Computed values

SevenNet-0 (machine-learned potential) gives ErZrBi [P4/nmm, tetragonal] (pressurized to 1.5 GPa) a cell volume per atom of 26.0 Å^3/atom. MACE-MPA-0 (machine-learned potential) predicts that Ba3IrO5 [Immm, orthorhombic] (remark: without LO-TO splitting) has a highest optical phonon frequency at Γ of 559 1/cm. r2SCAN meta-GGA gives In2BAl5N8 [Cm, monoclinic] a lowest zone-center optical phonon frequency (negative if imaginary) of -348.4 1/cm, a mean electronic dielectric constant ε_∞ of 5.039 and a static refractive index n(0) averaged over directions of 2.245. PBEsol+DMFT gives NiGeO3 [R-3, rhombohedral] a largest long-lived d-shell local moment in the paramagnetic state of 1.886 μ_B and a largest instantaneous d-shell magnetic moment of 1.917 μ_B. r2SCAN meta-GGA predicts that Zr5CdPb3 [P63/mcm, hexagonal] (-1% equibiaxial strain in (0001)) has a density of states within about 0.4 eV of the Fermi energy of 0.722 states/eV per atom, an energy difference ΔE with respect to the unstrained lattice of 3.675 meV atom⁻¹ and an average in-plane stress (tensile positive) of -2.485 GPa. AM05 gives copper aluminum telluride [R3m, rhombohedral] a formation energy from the elements of -0.13 eV/atom. DFT (PBEsol) gives NbNi2Al8 [Immm, orthorhombic] (+4.5% equibiaxial strain in (100)) a calculated electronic band gap of 0.00 eV. DFT (PBEsol) gives Y2CoIr2Ni [C2/m, monoclinic] a density of states within about 0.2 eV of the Fermi energy of 0.919 states/eV per atom. r2SCAN meta-GGA gives MnNi5Ga6 [Immm, orthorhombic] (+2% equibiaxial strain in (001)) (remark: not the ground state; doubtful: it relaxed to a cell whose proportions differ from the given one's by over 8%) a net spin moment of 0.30 μ_B/atom. PBEsol+DMFT predicts that VFeCoPd [Pmmm, orthorhombic] has a largest long-lived d-shell local moment in the paramagnetic state of 1.151 μ_B, a largest instantaneous d-shell magnetic moment of 2.092 μ_B and a mass enhancement m*/m of 2.156. r2SCAN meta-GGA predicts that Fe3Sn [P63/mmc, hexagonal] (+1% [1-100] uniaxial strain, lateral dimensions fixed) has a calculated electronic band gap of 0.00 eV. HSE06 hybrid DFT predicts that ordered LuTa0.5Nb0.5N2O [Pm, monoclinic] has a calculated lowest direct bandgap of 3.623 eV. PBEsol+DMFT predicts that ZnCoS2 [P-4m2] has a largest long-lived d-shell local moment in the paramagnetic state of 2.798 μ_B and a largest instantaneous d-shell magnetic moment of 2.841 μ_B. HSEsol predicts that V2Al [I4/mcm] has a net spin moment of 0.36 μ_B/atom. DFT (PBEsol) predicts that V2W2C3 [C2/m, monoclinic] has a density of states within about 0.2 eV of the Fermi energy of 0.513 states/eV per atom. DFT (PBEsol) gives NaBrI6 [R-3m, rhombohedral] (remark: without LO-TO splitting) a highest optical phonon frequency at Γ of 196 1/cm.